Relaxed structures from a DFT study of amorphous PtAl2; melt-quenched

They can include metastable forms, forms that only their symmetry keeps from distorting, and reference structures, such as a clean host or a free molecule. Many lattices were held, and may come from another functional. Learned potentials proposed many of the starting structures, and made any amorphous part.

A cell of the glass (94 Al and 47 Pt atoms), relaxed in PBEsol with its volume free:
141
Lattice="13.1476 0 0 0 13.1476 0 0 0 13.1476" pbc="T T T"
Pt 9.302 3.734 0.073
Pt 9.909 1.001 0.155
Pt 3.727 7.16 0.294
Pt 11.416 9.581 0.301
Al 4.484 4.822 0.406
Al 11.155 5.336 0.398
Al 12.652 0.228 0.534
Al 0.551 10.794 0.455
Al 5.529 0.263 0.795
Al 2.041 3.85 0.886
Al 4.763 9.368 1.043
Al 7.779 2.117 1.154
Pt 0.034 2.476 1.222
Al 0.08 8.097 1.183
Pt 4.216 2.504 1.392
Al 8.491 10.464 1.388
Al 2.132 0.837 1.607
Pt 0.245 5.527 1.645
Pt 3.746 11.759 1.615
Al 8.592 6.907 1.732
Pt 2.227 9.281 1.658
Al 10.74 2.858 1.876
Pt 11.05 7.231 2.041
Al 5.327 6.847 2.134
Pt 7.668 12.895 2.064
Pt 11.956 11.664 2.298
Al 2.444 6.881 2.41
Al 5.981 3.982 2.496
Pt 6.926 8.752 2.465
Al 10.158 0.206 2.588
Al 5.948 11.199 2.607
Pt 8.514 3.916 3.034
Al 10.709 9.449 3.02
Al 4.372 0.661 3.226
Al 0.763 10.537 3.223
Al 13.056 0.729 3.33
Al 13.144 3.64 3.401
Al 3.369 3.396 3.55
Al 3.508 10.303 3.729
Al 7.261 1.775 3.771
Al 10.155 5.71 3.766
Al 7.157 5.976 3.825
Al 12.906 6.948 3.813
Pt 2.139 12.551 3.951
Pt 1.783 5.287 4.132
Al 8.398 10.851 4.068
Pt 4.677 5.566 4.234
Al 10.225 2.322 4.307
Pt 1.708 8.535 4.507
Al 11.134 11.68 4.657
Pt 8.894 0.067 4.772
Al 4.363 8.001 4.945
Al 7.886 8.352 4.906
Pt 5.928 10.129 4.89
Al 6.444 12.645 5.04
Al 5.368 3.296 5.28
Pt 3.58 1.558 5.378
Pt 12.497 2.447 5.491
Pt 10.029 9.492 5.604
Al 1.755 3.19 5.725
Al 8.052 3.541 5.705
Al 13.075 5.03 5.834
Pt 8.546 6.079 5.848
Pt 11.311 6.748 5.829
Al 12.639 8.896 5.815
Al 1.455 10.89 5.832
Al 1.079 0.536 5.933
Al 3.873 12.136 5.86
Al 2.985 5.751 6.255
Al 6.047 5.876 6.349
Al 10.574 4.377 6.612
Pt 9.789 1.971 6.724
Pt 12.329 11.254 6.806
Al 2.336 8.65 6.913
Al 9.872 12.501 6.988
Al 7.878 10.197 7.063
Al 5.418 1.12 7.181
Al 5.091 9.677 7.155
Pt 7.374 12.687 7.397
Al 11.98 0.905 7.492
Pt 6.207 3.528 7.632
Pt 4.404 7.342 7.629
Al 9.55 7.586 7.597
Al 3.632 3.125 7.789
Pt 2.954 0.53 7.881
Pt 1.392 4.552 7.897
Pt 3.061 10.919 7.946
Al 12.578 6.559 8.043
Al 8.137 5.058 8.126
Al 10.666 9.958 8.106
Al 7.936 1.723 8.486
Al 0.801 12.195 8.466
Al 1.216 2.075 8.659
Al 0.245 9.296 8.701
Al 5.347 11.959 8.733
Al 2.121 6.75 8.781
Al 10.366 2.789 8.973
Pt 10.494 5.315 9.047
Al 5.518 5.548 9.032
Pt 11.209 12.19 9.223
Al 6.243 8.205 9.292
Pt 8.544 9.213 9.347
Al 8.682 11.768 9.419
Al 12.692 4.022 9.592
Al 3.492 9.148 9.585
Pt 11.28 8.043 9.742
Pt 12.306 1.567 9.955
Al 5.859 2.719 9.96
Pt 3.368 2.092 10.173
Al 8.551 6.858 10.163
Al 2.991 12.657 10.17
Al 2.191 4.345 10.443
Pt 1.46 10.547 10.519
Al 10.101 0.623 10.809
Al 9.065 4.276 10.86
Al 10.913 10.285 10.851
Al 6.622 10.557 10.854
Al 3.477 6.754 10.955
Al 5.824 0.223 11.092
Pt 7.898 1.883 11.098
Pt 4.639 4.499 11.082
Al 11.933 6.089 11.113
Al 12.909 12.43 11.099
Al 13.018 8.678 11.55
Al 1.072 1.878 11.614
Pt 4.987 8.903 11.607
Al 5.988 6.521 11.717
Pt 0.271 4.317 12.094
Pt 8.752 10.379 12.074
Al 11.469 2.69 12.199
Al 10.1 7.84 12.343
Al 2.456 9.082 12.31
Al 4.204 11.392 12.301
Al 3.69 1.371 12.431
Al 6.786 3.881 12.423
Pt 8.226 6.149 12.525
Pt 1.855 12.686 12.545
Al 1.362 6.46 12.635
Al 7.929 12.693 12.619
Al 7.248 8.537 12.983
Al 10.61 11.839 13.141

A cell of the glass (94 Al and 47 Pt atoms), relaxed in PBEsol with its volume free:
141
Lattice="13.1154 0 0 0 13.1154 0 0 0 13.1154" pbc="T T T"
Al 4.366 5.487 0.145
Al 6.423 1.89 0.226
Pt 0.768 7.98 0.249
Pt 6.369 11.193 0.308
Al 10.269 6.582 0.483
Al 8.54 12.46 0.667
Pt 12.556 5.294 0.752
Al 10.746 3.602 1.005
Al 1.898 5.888 1.14
Al 2.107 9.86 1.056
Pt 3.956 7.947 1.231
Pt 4.222 1.437 1.462
Al 6.129 9.227 1.641
Al 2.228 12.86 1.595
Al 8.217 4.793 1.763
Pt 8.256 7.791 1.799
Al 6.04 6.524 1.927
Al 10.067 9.698 1.916
Al 5.498 3.696 2.026
Pt 12.642 9.831 1.959
Al 0.231 1.745 2.088
Al 4.863 12.078 2.078
Pt 10.882 1.359 2.286
Al 8.351 1.608 2.349
Al 2.677 3.264 2.311
Al 12.453 7.294 2.309
Al 12.177 12.186 2.614
Pt 3.83 5.432 2.716
Pt 10.315 5.65 2.823
Pt 7.325 12.353 2.932
Al 0.226 4.693 3.106
Al 3.834 9.75 3.096
Al 5.925 1.29 3.253
Al 1.431 10.621 3.478
Al 9.708 12.629 3.503
Al 9.895 3.37 3.693
Al 3.237 1.124 3.909
Pt 7.297 3.391 3.866
Al 10.095 7.892 4.022
Al 7.055 8.449 4.041
Pt 1.094 12.966 3.957
Pt 10.815 10.463 4.225
Pt 1.168 2.691 4.343
Al 4.035 7.383 4.26
Al 5.737 10.978 4.447
Al 12.159 1.225 4.549
Al 12.805 8.871 4.517
Al 5.501 4.998 4.65
Al 8.358 5.633 4.679
Pt 12.389 6.407 4.689
Al 2.82 4.528 4.924
Al 8.378 10.532 4.88
Pt 5.056 0.152 5.306
Pt 2.665 9.274 5.316
Al 7.663 0.166 5.374
Pt 9.863 1.517 5.378
Al 12.029 3.808 5.35
Al 12.732 11.598 5.555
Al 2.923 11.86 5.568
Al 5.701 2.566 5.699
Al 1.431 7.102 5.72
Pt 6.233 7.056 5.839
Al 8.719 7.831 6.191
Al 10.031 12.167 6.168
Al 1.1 0.744 6.337
Al 8.352 3.255 6.354
Al 5.079 9.249 6.42
Al 10.852 9.762 6.804
Al 1.423 3.303 6.896
Al 4.118 6.44 6.87
Pt 0.251 9.416 6.942
Al 11.902 7.26 7.035
Pt 4.098 3.828 7.093
Pt 11.859 0.386 7.216
Pt 8.081 5.542 7.31
Al 3.948 1.367 7.389
Pt 12.53 4.864 7.401
Al 5.179 12.008 7.496
Pt 6.647 1.039 7.579
Pt 2.007 5.651 7.633
Al 8.24 10.253 7.746
Al 2.648 10.017 7.796
Al 9.279 1.134 7.921
Pt 2.557 12.525 8.047
Al 6.988 7.845 8.189
Al 11.567 2.776 8.284
Al 10.314 5.361 8.289
Al 0.133 11.574 8.288
Al 6.352 3.434 8.405
Pt 9.796 8.047 8.432
Al 1.286 7.772 8.733
Pt 9.937 11.871 8.717
Pt 5.641 5.807 8.783
Pt 5.925 10.109 8.849
Al 1.142 1.485 8.864
Pt 8.932 3.387 8.972
Al 12.127 9.015 9.211
Al 7.483 12.458 9.199
Al 3.272 3.183 9.498
Al 0.686 4.407 9.599
Al 3.359 6.29 9.614
Al 11.7 0.273 9.724
Pt 12.204 6.542 9.654
Al 5.593 1.284 9.965
Al 7.874 5.703 9.972
Al 3.789 11.389 9.993
Pt 3.306 8.91 10.067
Al 5.514 7.834 10.399
Pt 3.229 0.771 10.501
Al 9.83 10.014 10.462
Pt 12.696 2.332 10.711
Pt 7.914 8.401 10.674
Pt 12.233 10.967 10.655
Al 0.975 12.709 10.753
Al 10.237 2.426 10.867
Al 5.237 4.448 10.87
Al 10.139 7.101 10.979
Al 7.566 2.819 11.091
Al 6.765 10.737 11.09
Al 9.522 12.74 11.179
Al 1.192 9.582 11.303
Al 11.617 4.679 11.419
Pt 2.69 4.806 11.526
Pt 7.141 0.207 11.607
Al 0.521 6.319 11.64
Pt 9.224 4.766 11.984
Al 2.93 7.451 12.094
Al 3.16 2.386 12.421
Pt 2.54 11.597 12.413
Al 11.69 8.877 12.523
Al 4.725 13.024 12.46
Al 7.593 6.785 12.601
Al 4.37 9.834 12.578
Al 0.717 3.526 12.675
Pt 0.941 1.003 12.928
Pt 10.524 11.151 12.94
Al 11.497 0.688 13.025
Pt 9.119 1.812 13.042
Pt 6.582 4.464 12.972
Al 8.38 9.535 12.961
Al 0.002 11.545 13.101

A cell of the glass (94 Al and 47 Pt atoms), relaxed in PBEsol with its volume free:
141
Lattice="13.0979 0 0 0 13.0979 0 0 0 13.0979" pbc="T T T"
Pt 10.176 8.314 0.147
Al 0.14 12.058 0.171
Al 8.345 9.851 0.509
Pt 2.196 6.416 0.905
Al 6.189 3.353 1.015
Al 8.973 4.147 1.2
Al 6.059 8.262 1.225
Al 10.896 12.716 1.334
Al 8.277 1.364 1.431
Al 3.904 1.688 1.442
Al 12.903 3.742 1.446
Al 10.869 6.086 1.357
Al 6.57 11.586 1.386
Pt 3.829 4.147 1.52
Pt 6.863 5.749 1.529
Al 11.919 9.523 1.551
Al 3.304 8.653 1.922
Pt 4.415 12.477 1.858
Pt 10.813 2.269 2.133
Al 0.009 0.842 2.236
Al 2.274 11.275 2.179
Pt 8.792 12.084 2.212
Al 0.155 7.128 2.273
Pt 1.749 2.471 2.496
Al 9.561 8.249 2.615
Al 4.492 6.214 2.663
Pt 12.791 11.57 2.691
Pt 7.419 9.635 2.907
Pt 7.647 3.055 3.147
Al 1.735 4.924 3.083
Al 5.931 0.896 3.339
Pt 9.062 5.724 3.252
Al 4.959 10.393 3.28
Pt 12.115 5.066 3.507
Al 2.971 0.436 3.675
Al 5.144 3.581 3.739
Al 7.012 7.201 3.675
Al 9.615 0.903 3.827
Al 1.274 9.372 3.764
Pt 11.899 8.827 3.947
Al 10.547 11.051 3.909
Pt 2.546 7.232 3.951
Al 12.584 2.586 4.071
Al 9.956 3.705 4.477
Al 7.8 11.804 4.479
Pt 1.64 11.638 4.72
Al 10.544 6.799 4.838
Al 0.166 6.814 4.947
Al 2.234 2.829 4.982
Pt 5.072 5.766 5.019
Al 7.477 4.931 5.196
Al 8.426 9.024 5.152
Al 12.49 12.892 5.168
Pt 7.486 1.09 5.269
Pt 4.503 1.673 5.393
Al 4.608 8.179 5.451
Pt 6.137 10.244 5.551
Al 2.575 5.411 5.719
Al 3.574 10.673 5.874
Pt 9.904 12.614 5.911
Al 13.036 10.028 6.006
Al 12.617 4.345 6.067
Al 5.696 12.636 6.051
Pt 0.317 1.886 6.337
Pt 7.004 7.339 6.332
Al 1.981 8.188 6.32
Al 2.516 0.394 6.365
Pt 10.554 9.503 6.4
Al 10.845 1.919 6.544
Al 4.418 3.834 6.63
Pt 8.581 3.27 6.757
Al 11.565 7.251 7.194
Al 8.402 10.894 7.185
Al 6.274 2.08 7.301
Pt 0.77 6.165 7.355
Al 10.446 4.742 7.531
Pt 0.711 12.103 7.464
Al 5.067 6.156 7.573
Al 11.339 11.639 7.609
Al 8.693 0.694 7.753
Al 8.845 8.272 7.846
Al 1.591 3.805 7.949
Pt 3.765 9.033 7.892
Al 7.968 5.663 7.994
Al 5.656 10.767 8.06
Pt 3.353 2.104 8.228
Al 1.231 9.735 8.308
Pt 5.16 0.086 8.414
Pt 12.21 3.107 8.545
Al 3.059 11.729 8.486
Al 6.195 8.254 8.604
Al 0.975 1.166 8.754
Pt 6.066 4.126 8.802
Al 2.764 6.845 8.769
Al 11.363 9.27 9.086
Al 8.425 3.054 9.255
Pt 10.231 6.719 9.282
Pt 7.677 10.024 9.486
Al 12.845 7.011 9.701
Al 11.329 1.201 9.878
Al 3.716 3.926 9.911
Al 12.768 11.747 9.851
Al 6.942 12.417 9.893
Al 9.785 11.413 9.992
Al 5.769 1.932 10.107
Al 10.713 4.344 10.162
Pt 1.478 5.211 10.179
Pt 8.93 0.754 10.261
Pt 7.452 6.708 10.385
Al 3.322 9.409 10.378
Al 4.927 6.52 10.533
Al 3.077 1.009 10.576
Pt 0.523 9.391 10.584
Pt 4.263 11.828 10.717
Al 9.276 8.594 10.822
Al 0.118 3.193 10.899
Pt 0.58 0.669 11.257
Al 6.783 4.407 11.327
Al 1.916 11.593 11.337
Al 1.93 7.326 11.514
Al 6.386 8.717 11.547
Al 9.306 2.777 11.75
Al 10.857 6.499 11.731
Al 11.481 10.019 11.895
Pt 11.082 12.536 11.875
Pt 6.716 11.114 12.03
Pt 4.25 2.548 12.156
Pt 7.113 1.95 12.329
Al 2.594 4.461 12.32
Al 0.165 5.468 12.445
Pt 4.086 8.242 12.544
Al 5.289 0.182 12.593
Al 8.606 12.667 12.563
Pt 11.121 4.102 12.759
Al 11.795 1.651 12.856
Al 8.094 6.897 12.85
Al 1.694 1.98 13.04
Pt 12.916 7.865 12.97
Al 4.234 10.755 13.001
Al 4.922 5.83 13.057
Al 1.589 9.594 13.086
